Within transition-state theory with Eckart tunneling on PW6B95-D3(BJ)//ωB97X-D3(BJ), the gas-phase abstraction reaction of SiH3CH3 with OH to give SiH3CH2 and H2O is found to have a log10 of the bimolecular rate constant in cm³/(molecule·s) at 100 °C (high-pressure limit) of -11.3, a log10 of the bimolecular rate constant in cm³/(molecule·s) at 200 °C (high-pressure limit) of -11.3, a log10 of the bimolecular rate constant in cm³/(molecule·s) at 300 °C (high-pressure limit) of -11.3 and a log10 of the bimolecular rate constant in cm³/(molecule·s) at 400 °C (high-pressure limit) of -11.3.
Within r2SCAN meta-GGA, a Ga atom (bonded to 4 O; 3.67 Å from the defect) at interstitial H (charge +1; as a hydroxyl; nearest metals In at 2.5 Å, In at 2.7 Å, In at 2.7 Å, Zn at 2.7 Å and Ga at 2.7 Å) in amorphous InGaZnO4 cooled from the melt at 3 K/ps (remark: such values missed their lab check; a learned potential made the glass) is found to have a C_Q(⁷¹Ga) of 26.9 MHz and an asymmetry ηQ of the quadrupole coupling tensor of 0.38.
Within B2GP-PLYP-D3(BJ)//ωB97X-D3(BJ), Cl-atom loss on electron ionization of gaseous ZrCl4(AsH3) (products: ZrCl3(AsH3)⁺ + Cl + 2 e⁻) (remark: not checked against measurements) is found to have a thermodynamic energy threshold E_thr at 0 K of 11.17 eV.
Within harmonic transition-state theory on r2SCAN+rVV10//rev-vdW-DF2, the reaction Zn(C2H5)(hfac)* → Zn(hfac)* + C2H5* on Ru(0001) (hfac: hexafluoroacetylacetonate) (remark: the same calculation in rev-vdW-DF2 missed its lab check on barriers; no saddle, as the path falls straight to the products) is found to have a log10 of the forward rate constant in s⁻¹ at 200 °C of 11.0, a log10 of the forward rate constant in s⁻¹ at 300 °C of 11.0, a log10 of the forward rate constant in s⁻¹ at 400 °C of 11.1, a lg(k_rev/s⁻¹) at 300 °C, site-normalised, unit coverages of 8.1 and a log10 of the reactive sticking coefficient at 300 °C of 0.0.
Within ωB97M-V//PBE0-D3(BJ), gaseous Bi(NMe2) (remark: a ground state's spin is unsure) is found to have a relative energy of the broken-symmetry singlet (triplet = 0) of 9.9 kJ mol⁻¹.
Within r2SCAN meta-GGA, the nonpolar Pbcn phase of HfO2 with 6.25% of the cations replaced by Gd, 6.25% by Sc and 3.12% of the O atoms removed for charge neutrality (zero stress, one Hf28Gd2Sc2O62 special quasirandom structure (SQS)) (remark: not checked against measurements) is found to have a total energy relative to the ferroelectric orthorhombic phase (Pca21) of 64.5 meV per formula unit.
The reaction Ru(EtCp)2 → C14H17Ru* + H* (by C-H scission; Ru(EtCp)2 = bis(ethylcyclopentadienyl)ruthenium) at a full inhibitor layer of acetylacetone (enol) (bound by Hacac → C5H7O2* + ½ H2; 2.7 per nm²), less one molecule per cell, on clean cobalt (0001) surface (cell footprint 1.47 nm²) was studied in r2SCAN+rVV10 (remark: not checked against measurements; an unconfirmed saddle; the inhibitors move aside, over an unknown barrier), where its transition-state energy relative to the separated reactants equals -0.24 eV, its barrier height measured from the adsorbed state equals 0.77 eV and its transition-state energy difference between the inhibited and uninhibited surfaces (inhibited − uninhibited, each at its best site) equals 0.37 eV.
Within CCSD(T)//ωB97X-D3(BJ), the gas-phase ion-pair formation e⁻ + Sc(SH)3 → Sc(SH)2⁺ + SH⁻ + e⁻ (remark: not checked against measurements) is found to have a thermodynamic energy threshold E_thr at 0 K of 8.52 eV.
Within scalar-relativistic ωB97M-V, an isolated pair of neutral Co and Te atoms (lowest electronic state found, classical scattering by the repulsive part of the potential, by centre-of-mass energy) (remark: not checked against measurements) is found to have a momentum-transfer cross section at 100 eV of 4.39 Å², a momentum-transfer cross section at 300 eV of 2.80 Å², a momentum-transfer cross section at 1000 eV of 1.51 Å² and a momentum-transfer cross section at 3000 eV of 0.801 Å².
The removal of one surface atom as SiCl4(g) on rearranged form of bare C54-TiSi2(001), after adsorbing 11.5 Cl per nm² (simulation cell with a 1.57 nm² cross-section parallel to the surface) was studied in rev-vdW-DF2//r2SCAN+rVV10 (remark: not checked against measurements; a rebuilt layer, which a real surface needn't reach; an upper bound), where its lowest-energy removal cost among the sites examined, any ligands taken off the surface equals 1.25 eV.
Within ωB97X-D3(BJ), gaseous GeH3(SMe)⁺ (doublet, cation of: (methanethiolato)germane) is found to have a center-to-ligand Ge-H separation of 1.516 Å, a Ge–S distance of 2.328 Å, a θ_min(H–Ge–H) of 115 degrees, a widest angle at germanium between two Ge–H bonds of 117 degrees, a min ∠H-Ge-S of 101 degrees and a maximum bond angle θ(H-Ge-S) of 102 degrees.
Within LAK, PdPb2 in I4/mcm (r2SCAN structure) is found to have a ρλ along the a axis at constant λ of 11.9 ×10⁻¹⁶ Ω m², a ρλ along the c axis at constant λ of 13.3 ×10⁻¹⁶ Ω m² and a product of bulk resistivity and electron mean free path ρ0λ (constant λ, conductivity averaged over directions) of 12.3 ×10⁻¹⁶ Ω m².
Within optB88-vdW on rev-vdW-DF2 geometries, an ordered monolayer of the thiol C11H24S (R-SH → RS* + ½ H2, R = undecyl) on bare Ag(111) substrate (2-molecule cell, 3.97 molecules/nm²) (remark: this kind of calculation missed its lab check; without the metal adatoms that real thiolates bind; such changes were mostly too negative; noisy by about 0.05 eV) is found to have a work function change upon coating of -0.68 eV.
The band of the bend of OH bonded to Si (mixed with the Si-O stretch of OH bonded to Si; the higher in wavenumber of 2 such; 2 modes per cell) at the reacting site before the step O-H* + O-MoCl4* → (O)2MoCl3* + HCl (earlier: MoCl5 binds at O-H and loses Cl as HCl) on amorphous SiO2 surface model (OH coverage = 4.1 nm⁻²) (cell covering 1.5 square nanometres) was studied in r2SCAN+rVV10 (remark: not checked against measurements; one small patch, and a learned potential made the glass), where its IR intensity per cell from the dynamic dipole normal to the surface equals 25 km/mol.
Within ωB97M-V//PBE0-D3(BJ), gaseous Sn(iPr-fmd)2 (iPr-fmd: N,N'-diisopropylformamidinato) is found to have a ground-state spin multiplicity (2S+1) of 1.
Within r2SCAN+rVV10, a polar tetragonal (P4mm) BaTiO3(001) slab between the (001) faces of two short-circuited iridium electrodes (16 cation planes thick, ending in TiO2 below and BaO above, fcc Ir strained to fit the film, abrupt single-domain model, polarized away from the top interface) (remark: not checked against measurements; carriers spilled into the film in r2SCAN+rVV10, so barriers and fields reflect a pinned band edge, not the interface) is found to have an out-of-plane electric field E_film (negative if opposed to the polarization P) of -0.5 MV/cm.
Within r2SCAN+rVV10, TiCp2Cl2 adsorbed on bare Cu(111) (adsorbed as the whole molecule, 1.14 per square nanometre) is found to have a net charge of the adsorbed species by Bader partitioning of -0.53 e, an adsorption-induced work function change of -1.49 eV and an adsorbate spin magnetic moment from Hirshfeld partitioning (absolute value) of 0.89 μ_B.
A surface O atom (bonded to Al, and to W of the adsorbate; level with the adsorbate-free surface's top heavy atom) beside intact adsorbed WF6 on amorphous Al2O3 with 7.2 F per nm² (coverage 0.90 per nm²) was studied in r2SCAN+rVV10 (remark: one small patch, and a learned potential made the glass; the surface is metastable, as it has a lower form; a bond of the surface opens), where its length of the O–Al bond equals 1.80 Å and its O–W(ads) bond length equals 1.79 Å.
Cu_i in amorphous GeSe2 (EF − E_VBM = Eg/2) was studied in PBEsol on r2SCAN geometries (remark: not checked against measurements; a learned potential made the glass; no lower charge was tried; the guest binds to a flaw of the glass in some cells), where its most stable charge state equals -1 e.
Within r2SCAN meta-GGA, an In atom (bonded to 5 O; to 6 O without the defect; 2.74 Å from the defect) at interstitial H (charge +1; as a hydroxyl; nearest metals In at 2.5 Å, In at 2.6 Å, In at 2.7 Å, In at 2.7 Å and In at 2.7 Å) in amorphous In2O3 (a-In2O3) (remark: not checked against measurements; a learned potential made the glass; without the cell's charged background, about 0.2 eV higher per unit of positive charge; with the core hole its sign may differ) is found to have an initial-state In 1s core-level shift (CLS) from the mean In binding energy in the defect-free film of 0.23 eV and an In 1s binding energy shift in the initial-state approximation, relative to the same atom without the defect of 0.11 eV.
Within r2SCAN+rVV10, polar orthorhombic (Pca21) Hf0.5Zr0.5O2 with Mg on 6.25% of the cation sites and compensating vacancies on 3.12% of the O sites (zero pressure, single Hf15Zr15Mg2O62 SQS realization, uniform (no nucleation or domain walls) switching via Pbcm with through-plane O displacement past the cations) (remark: not checked against measurements) is found to have a transition-state energy for polarization switching, relative to the initial polar state of 157.9 meV per formula unit, a relative energy of the reversed state (initial state = 0, dopants not redistributed) of 18.8 meV per formula unit and a Ps along c (ΔP/2) of 69.5 μC/cm².
Al(CH3)2(a) → Al(CH3)(a) + CH3(a) on the molybdenum (111) surface was studied in harmonic transition-state theory on optB88-vdW//rev-vdW-DF2 (remark: the same calculation in rev-vdW-DF2 missed its lab check on barriers), where its log10 of the forward rate constant in s⁻¹ at 200 °C equals 8.4, its log10 of the forward rate constant in s⁻¹ at 300 °C equals 9.1, its log10 of the forward rate constant in s⁻¹ at 400 °C equals 9.6 and its lg(k_rev/s⁻¹) at 300 °C, site-normalised, unit coverages equals 8.5.
Within binary-encounter-Bethe (BEB) theory on Hartree-Fock orbitals with an ωB97M-V threshold, gaseous CoI (name: cobalt monoiodide) (remark: not checked against measurements; Hartree-Fock's electronic state may differ from DFT's) is found to have a total electron ionization (EI) cross-section maximum of 8.83 Å² and an E(σ_max) for electron-impact ionization of 54 eV.
Within r2SCAN+rVV10, the ferroelectric orthorhombic phase of HfO2 with 12.5% Ce on cation sites, the dopants in a cluster of adjacent sites (Hf28Ce4O64 periodic cell, no epitaxial constraint, relaxed lattice) is found to have an effective coordination number of Ce of 6.8, an average bond length lav of Ce of 2.265 Å, an effective coordination number of Hf of 6.8, an average bond length lav of Hf of 2.136 Å, an effective coordination number of O of 3.4 and an average bond length lav of O of 2.147 Å.
the reaction HCl* + O* → OH* + Cl* on Mo/Si-terminated tetragonal MoSi2(110) was studied in r2SCAN+rVV10//rev-vdW-DF2 (remark: not checked against measurements), where its reaction energy relative to isolated adsorbed species, without coadsorbate interactions equals -0.81 eV.
The As(i) defect in α-Ga2O3 was studied in r2SCAN with HSE06 band edges (remark: a lower state may be missing; the guest may have taken a host atom's site; an unsure finite-size correction), where its ZPL energy for hole capture by the +4 charge state equals 2.58 eV and its relaxation energy for hole capture in charge state +4 equals 1.86 eV.
orthorhombic Pca2_1 Hf0.5Zr0.5O2 with Al and Ga on 3.12% and 3.12% of the cation sites and compensating V_O on 1.56% of the O sites (fully relaxed, one Hf15Zr15AlGaO63 special quasirandom structure (SQS), single-domain, x_1 along the long axis and x_3 along P, with P referenced to fluorite) was studied in HSE06 hybrid DFT (remark: not checked against measurements), where its elastic stiffness coefficient c11 (Voigt notation) equals 307 GPa, its elastic stiffness coefficient c22 (Voigt notation) equals 393 GPa, its elastic stiffness coefficient c33 (Voigt notation) equals 402 GPa, its elastic stiffness coefficient c23 (Voigt notation) equals 131 GPa, its elastic stiffness coefficient c13 (Voigt notation) equals 89 GPa and its elastic stiffness coefficient c12 (Voigt notation) equals 118 GPa.
an isolated H adatom on Ir(111) was studied in transition-state theory on PBEsol with r2SCAN+rVV10's prefactor (remark: the same calculation in r2SCAN+rVV10 missed its lab check on barriers; only a scale, as the barrier is under 3 kT), where its k_hop per path along the easiest direction (T = 25 °C) equals 4e+12 s⁻¹, its k_hop per path along the easiest direction (T = 100 °C) equals 5.4e+12 s⁻¹, its k_hop per path along the easiest direction (T = 250 °C) equals 7.8e+12 s⁻¹ and its k_hop per path along the easiest direction (T = 400 °C) equals 9.7e+12 s⁻¹.
an adlayer of OH on W(110) (1.14 nm² cell) was studied in r2SCAN+rVV10//rev-vdW-DF2, where its average formation energy per adsorbate at a coverage of 12.3 nm⁻², relative to gas-phase H2O and H2 equals -1.39 eV, its average formation energy per adsorbate at a coverage of 14.1 nm⁻², relative to gas-phase H2O and H2 equals -1.35 eV and its average formation energy per adsorbate at a coverage of 14.9 nm⁻², relative to gas-phase H2O and H2 equals -1.26 eV.
A Zn atom (bonded to 4 O at 1.95 to 2.17 Å) in amorphous In-Ga-Zn oxide (In:Ga:Zn = 5:1:3) (defect-free, quenched sample 4) was studied in LAK on r2SCAN geometries (remark: such values missed their lab check; a learned potential made the glass), where its ⁶⁷Zn NQCC (C_Q) equals 29.9 MHz.
Within HSE06 on r2SCAN geometries, an O atom (bonded to 2 Ga and 1 Zn; 3.82 Å from the defect) at an O vacancy holding one H (charge -1; as H on metal; the missing O was bonded to 1 In and 3 Zn; nearest metals Ga at 1.5 Å, In at 1.8 Å, Zn at 2.5 Å, Zn at 2.6 Å and Zn at 3.3 Å) in a-InGaZnO (In:Ga:Zn = 1:1:4) (remark: such values missed their lab check; a learned potential made the glass; metals trap two of the electrons, and in HSE06 such forms are almost never as stable as charge +1) is found to have a ¹⁷O quadrupolar coupling constant C_Q of 5.65 MHz.
OSiO adspecies on the Al termination of RuAl(100) was studied in r2SCAN+rVV10//rev-vdW-DF2 (remark: the same calculation in rev-vdW-DF2 missed its lab check), where its ΔEf (vs. H2O(g), SiH4(g), H2(g)) equals -2.95 eV.